DFT results

HSE06 gives a (110)-oriented surface of cubic AgAuPdSn (F-43m, cubic) (4.6 Å thick layer) (remark: doubtful) a DOS within ~0.2 eV of EF of 0.348 states/eV per atom. PBEsol gives orthorhombic V4NiGa (Cmmm, orthorhombic) a DOS within ~0.2 eV of EF of 0.725 states/eV per atom. HSE06 gives a (100)-oriented surface of orthorhombic La3Al2Sn2 (Immm, orthorhombic) (6.6 Å thick layer) a DOS within ~0.2 eV of EF of 0.727 states/eV per atom. LDA predicts that a (11-20) film of RuCu (about 8 Å thick, with Ir for the outermost Ru) has a DOS within ~0.2 eV of EF of 1.220 states/eV per atom. r²SCAN gives a 2D sheet of trigonal Si2Te3 (P-31m, trigonal) (number of layers: 2) a DOS within ~0.2 eV of EF of 0.363 states/eV per atom. r²SCAN predicts that a (100)-oriented surface of tetragonal SrPd4Bi2 (P42/mnm, tetragonal) (12.3 Å thick layer) (remark: doubtful) has a DOS within ~0.2 eV of EF of 0.558 states/eV per atom. PBEsol predicts that the (110) surface of PtSbAs (P21/c) (8.8 Å film) has a DOS within ~0.2 eV of EF of 0.370 states/eV per atom. PBEsol predicts that a (10-11)-oriented surface of rhombohedral Pd3Sn4 (R-3m, rhombohedral) (7.3 Å thick layer) (remark: doubtful) has a DOS within ~0.2 eV of EF of 0.426 states/eV per atom. PBEsol predicts that the (110) surface of Sr5MgIn4 (P4/mmm) (5.7 Å film) has a DOS within ~0.2 eV of EF of 0.957 states/eV per atom. r²SCAN gives a (010)-oriented surface of monoclinic Y6BSe3S2 (C2/m, monoclinic) (5.9 Å thick layer) a DOS within ~0.2 eV of EF of 0.495 states/eV per atom. r2SCAN+D3(BJ) gives monoclinic Hf2TiSe4Te2 (C2/m, monoclinic) a DOS within ~0.2 eV of EF of 0.226 states/eV per atom. PBEsol predicts that Sc4Co2Cu (R-3m) has a DOS within ~0.2 eV of EF of 0.709 states/eV per atom, a modulus of rigidity (Hill average) of 34.15 GPa, a Young's modulus E in the Hill approximation of 91.86 GPa, a C11 of 139.7 GPa, a C12 of 80.96 GPa and a C13 of 78.44 GPa. r2SCAN+SOC gives Sc2PTe2 (R-3m) a DOS within ~0.2 eV of EF of 0.459 states/eV per atom. mTASK predicts that the (001) surface of NbNi3 (Pmmn) (9.0 Å film) (remark: doubtful: the run may have ended in a false, metastable or unconverged electronic or spin state) has a DOS within ~0.2 eV of EF of 0.622 states/eV per atom. PBEsol predicts that the (001) surface of Pd2AuCu2 (C2/m) (12.9 Å film) (remark: doubtful) has a DOS within ~0.2 eV of EF of 0.378 states/eV per atom. PBEsol gives a (110)-oriented surface of orthorhombic V2Cr2GaSe8 (Imm2, orthorhombic) (15.1 Å thick layer) a DOS within ~0.2 eV of EF of 0.422 states/eV per atom, a spin polarization around the Fermi energy of -33.84 % and a maximum local spin moment of 2.324 Bohr magnetons. HSEsol predicts that trigonal SrLaIr2Ga2 (P-3m1, trigonal) has a DOS within ~0.2 eV of EF of 0.542 states/eV per atom. r2SCAN+SOC gives LuIrSn (P-62m) a DOS within ~0.2 eV of EF of 0.532 states/eV per atom. HISS gives a (010)-oriented surface of orthorhombic Au6Ag2Ge (Cmmm, orthorhombic) (7.0 Å thick layer) a DOS within ~0.2 eV of EF of 0.314 states/eV per atom. PBEsol predicts that a (110) film of LaScAgGa (about 13 Å thick, with In for the outermost Ga) has a DOS within ~0.2 eV of EF of 0.929 states/eV per atom. r²SCAN predicts that a (110)-oriented surface of cubic TaNbWRu (F-43m, cubic) (4.5 Å thick layer) has a DOS within ~0.2 eV of EF of 1.037 states/eV per atom. r2SCAN+SOC gives the (001) surface of Ag2Cu3 (I4/mmm) (8.7 Å film) a DOS within ~0.2 eV of EF of 0.289 states/eV per atom. r²SCAN gives a (110)-oriented surface of orthorhombic WSnS3Se (Imm2, orthorhombic) (15.3 Å thick layer) a DOS within ~0.2 eV of EF of 0.325 states/eV per atom. HISS gives a (100)-oriented surface of tetragonal YFe4As2 (P42/mnm, tetragonal) (7.1 Å thick layer) a DOS within ~0.2 eV of EF of 0.208 states/eV per atom, a spin polarization around the Fermi energy of -10.84 % and a maximum local spin moment of 3.026 Bohr magnetons. PBEsol predicts that a thin (100)-oriented layer of LaRhPdSbAs (roughly 9 angstroms thick, using the ordered phase's crystallographic axes, outermost rhodium atoms replaced by iridium) has a DOS within ~0.2 eV of EF of 0.593 states/eV per atom. PBEsol predicts that a (100)-oriented surface of tetragonal LaPd7As2 (I4/mmm, tetragonal) (4.1 Å thick layer) (remark: doubtful) has a DOS within ~0.2 eV of EF of 0.638 states/eV per atom. r²SCAN gives a 2D sheet of monoclinic ZrV2Te6 (C2/m, monoclinic) (1L) (remark: doubtful: the cells may differ in a second way, such as a distortion that only some of them made, so their differences needn't come from the stated change) a DOS within ~0.2 eV of EF of 0.466 states/eV per atom, a spin polarization around the Fermi energy of 56.73 % and a maximum local spin moment of 1.782 Bohr magnetons. r²SCAN predicts that a (11-20)-oriented surface of rhombohedral La2GaTe (R-3m, rhombohedral) (8.6 Å thick layer) has a DOS within ~0.2 eV of EF of 0.705 states/eV per atom. r2SCAN+SOC predicts that a (10-10)-oriented surface of hexagonal Mg3RuPd2Sn3 (P-62m, hexagonal) (13.1 Å thick layer) has a DOS within ~0.2 eV of EF of 0.528 states/eV per atom. rev-vdW-DF2 gives the (010) surface of TiAl5 (C2/m) (4.3 Å film) a DOS within ~0.2 eV of EF of 0.442 states/eV per atom. PBEsol predicts that a (100)-oriented surface of orthorhombic Zr3CP (Cmcm, orthorhombic) (3.4 Å thick layer) has a DOS within ~0.2 eV of EF of 1.095 states/eV per atom. r²SCAN gives a (101)-oriented surface of tetragonal Nb5WMn4 (P4/mmm, tetragonal) (12.0 Å thick layer) a DOS within ~0.2 eV of EF of 0.586 states/eV per atom, a spin polarization around the Fermi energy of 3.05 % and a maximum local spin moment of 4.142 Bohr magnetons.